Nb$_{2}$Pd$_{3}$Se$_{8}$ (Pbam); strained cells' levels (r2SCAN, without spin-orbit coupling); deformation potential constant for holes: 1.7 eV
wurtzite magnesium selenide; r2SCAN, of the electrons alone, at long wavelengths; optical birefringence: 0.024; refraction index: 2.059; vs measured: MgSe (phase not stated): refractive index = 2.44 (at 589 nm)